CoPdSbAs [Pmm2, no. 25], (001)-plane biaxial strain: +2.4% / PBEsol (remark: doubtful) / total energy per atom referenced to zero strain 10.04 meV/atom
TiSi₂O₆ [C2/c, no. 15] / PBEsol (remark: doubtful: it includes the strain energy of another functional's geometry) / formation energy per atom -2.86 eV/atom
CuAu-ordered Al₀.₅In₀.₅As [P4̄m2, no. 115] / PET-OMAD-S (machine-learned potential) (remark: without LO-TO splitting) / highest optical phonon frequency at Γ 339 cm^-1
Sn₃N₄ [P31c, no. 159] / PBEsol (remark: without LO-TO splitting) / highest optical phonon frequency at Γ 753 cm^-1
GeSb2Se4, sheet / r²SCAN (remark: doubtful) / ionization potential (IP) 4.93 eV
HfWO₅ [Pc, no. 7], shear strain of +3% between the [010] and [100] directions / PBE / total energy per atom referenced to zero strain 1.853 meV/atom / shear stress τ 1.389 GPa
ordered Hf₀.₄Zr₀.₆O₂ [I4/mmm, no. 139], (001)-plane biaxial strain: -1.5% / r²SCAN / direction-averaged hole mass mh (harmonic mean) 0.742 m0
Zn4SnSiO8 [F-43m], +1.2% shear strain between [110] and [001] / PBEsol / theoretical band gap 1.33 eV
Sc₂GaAl₃N₆ [Cm, no. 8] / MACE-MPA-0 (machine-learned potential) / B0 154 GPa
MoAg₆ [Fm3̄m, no. 225] / WC / average DOS within approximately ±0.2 eV of the Fermi level 0.512 states/eV per atom / spin polarisation of the electronic states near the Fermi level -7.28 % / maximum local spin moment 2.627 μ_B
ordered Cd₀.₂₅Zn₀.₇₅S₀.₅Te₀.₅ [Cmm2, no. 35], (010)-plane biaxial strain: +2% / r²SCAN / total energy per atom referenced to zero strain 5.971 meV/atom / average of the two in-plane principal stresses (tension taken as positive) 1.957 GPa
InPbSi [P6₃/mmc, no. 194] / MACE-MPA-0 (machine-learned potential) (remark: without LO-TO splitting) / highest optical phonon frequency at Γ 137 cm^-1